Simulation summary

We ran r2SCAN+SOC on Sr2Ag4ZnSn3 [P-4m2] and found that its near-Fermi-level density of states (DOS, window half-width ≈ 0.4 eV) is 0.424 states/eV per atom.
When Ta3ZrC4 [Pmmm] is calculated with DFT-PBEsol, the near-Fermi-level density of states (DOS, window half-width ≈ 0.4 eV) is 0.316 states/eV per atom.
When La6In2C [Fm-3m] is calculated with BEEF-vdW, the near-Fermi-level density of states (DOS, window half-width ≈ 0.4 eV) is 1.091 states/eV per atom.
When Al4Ni3Pt [I4/mmm] is calculated with TASK, the near-Fermi-level density of states (DOS, window half-width ≈ 0.4 eV) is 0.387 states/eV per atom.
We ran DFT-PBEsol on V substituting for Ta in TaPd5Al [P4/mmm] (1 in 4) and found that its near-Fermi-level density of states (DOS, window half-width ≈ 0.4 eV) is 0.276 states/eV per atom, its spin polarization near the Fermi level is 48.77 %, its total spin moment ms of the cell is 1.46 μ_B and its maximum spin magnetic moment on a single atom is 1.453 μ_B.
We ran AM05 on a neutral missing Ti atom (V(Ti)) (site 1 of 3) in AlRu6Ti5 [Immm] (simulation box of 24 atoms) and found that its near-Fermi-level density of states (DOS, window half-width ≈ 0.4 eV) is 0.619 states/eV per atom.
We ran MS-PBEl on a neutral He interstitial defect (He(i)) in HgLiKF6 [P312] (simulation box of 27 atoms) (remark: doubtful: the average over energy may be far from the value at the Fermi level itself, and can even change the other way) and found that its near-Fermi-level density of states (DOS, window half-width ≈ 0.4 eV) is 0.588 states/eV per atom.
We ran WC on Pt on the Ir site (Pt(Ir)) in IrV3Zr2 [R-3m] (Pt doping level: 25%) (remark: doubtful: the average over energy may be far from the value at the Fermi level itself, and can even change the other way) and found that its near-Fermi-level density of states (DOS, window half-width ≈ 0.4 eV) is 0.938 states/eV per atom.
When Zn3Tb [Pnma] is calculated with DFT-PBEsol, the near-Fermi-level density of states (DOS, window half-width ≈ 0.4 eV) is 1.947 states/eV per atom, the spin polarization near the Fermi level is -76.30 % and the maximum spin magnetic moment on a single atom is 5.937 μ_B.
When Zr on the Hf site (Zr(Hf)) in Pt9TaHf2 [P4/mmm] (1 of 4 replaced) is calculated with vdW-DF3-opt1, the near-Fermi-level density of states (DOS, window half-width ≈ 0.4 eV) is 0.666 states/eV per atom.
We ran WC on Cu substituting for Ni in Pd5Ni4 [Immm] (25% Cu) and found that its near-Fermi-level density of states (DOS, window half-width ≈ 0.4 eV) is 1.403 states/eV per atom, its spin polarization near the Fermi level is -47.33 %, its total spin moment ms of the cell is 3.494 μ_B and its maximum spin magnetic moment on a single atom is 0.820 μ_B.
When Bi3Ga [Pm-3m] is calculated with LAK, the near-Fermi-level density of states (DOS, window half-width ≈ 0.4 eV) is 0.503 states/eV per atom.
When Mn on the Co site (Mn(Co)) in AlNiCoFe [F-43m] (1 of 8 replaced) is calculated with DFT (LDA), the near-Fermi-level density of states (DOS, window half-width ≈ 0.4 eV) is 1.048 states/eV per atom, the spin polarization near the Fermi level is -50.24 % and the maximum spin magnetic moment on a single atom is 2.567 μ_B.
When Mg6FePd5In2 [P1] (close pair) is calculated with SOGGA, the near-Fermi-level density of states (DOS, window half-width ≈ 0.4 eV) is 0.445 states/eV per atom, the spin polarization near the Fermi level is -17.57 %, the total spin moment ms of the cell is 3.848 μ_B and the maximum spin magnetic moment on a single atom is 2.215 μ_B.
When CoIr2Sc3 [P-3m1] is calculated with MN15-L, the near-Fermi-level density of states (DOS, window half-width ≈ 0.4 eV) is 0.277 states/eV per atom and the maximum spin magnetic moment on a single atom is 1.593 μ_B.
We ran r2SCAN-L on S substituting for O in Ba2LiOsO6 [Fm-3m] (16.7% S) and found that its near-Fermi-level density of states (DOS, window half-width ≈ 0.4 eV) is 0.585 states/eV per atom.
When AlZn2BaGe [I4mm] is calculated with DFT-r2SCAN, the near-Fermi-level density of states (DOS, window half-width ≈ 0.4 eV) is 0.307 states/eV per atom.
We ran HSE06+D3(BJ) on a neutral Hf interstitial in Hf3ZrSe3Te5 [P3m1] (48-atom cell) and found that its near-Fermi-level density of states (DOS, window half-width ≈ 0.4 eV) is 0.224 states/eV per atom.
When neutral Ru on the Co site (Ru(Co)) (next to 8 Al, 3 Co and 3 Ni) in Al6Ni3Co2Ru [Pmm2] (simulation box of 24 atoms) is calculated with DFT-PBEsol, the near-Fermi-level density of states (DOS, window half-width ≈ 0.4 eV) is 0.394 states/eV per atom.
We ran DFT-PBEsol on Co on the Fe site (Co(Fe)) in Ni6RhFe [P4/mmm] (1 of 4 replaced) and found that its near-Fermi-level density of states (DOS, window half-width ≈ 0.4 eV) is 1.335 states/eV per atom, its spin polarization near the Fermi level is -49.18 %, its total spin moment ms of the cell is 29.52 μ_B and its maximum spin magnetic moment on a single atom is 2.889 μ_B.
We ran SOGGA on In4NAs3 [Amm2] and found that its near-Fermi-level density of states (DOS, window half-width ≈ 0.4 eV) is 0.187 states/eV per atom.
We ran DFT-r2SCAN on neutral Al on the Ti site (Al(Ti)) in Al3AgTi [R3m] (simulation box of 35 atoms) and found that its near-Fermi-level density of states (DOS, window half-width ≈ 0.4 eV) is 0.454 states/eV per atom.
We ran DFT-HSE06 on Ga5Ta4Hf6Ge [C2] (dopant pair: middle) and found that its near-Fermi-level density of states (DOS, window half-width ≈ 0.4 eV) is 0.296 states/eV per atom.
We ran optPBE-vdW on a neutral missing Rh atom (V(Rh)) in NiRh2MgC [P4/mmm] (simulation box of 30 atoms) (remark: doubtful: the average over energy may be far from the value at the Fermi level itself, and can even change the other way) and found that its near-Fermi-level density of states (DOS, window half-width ≈ 0.4 eV) is 0.419 states/eV per atom.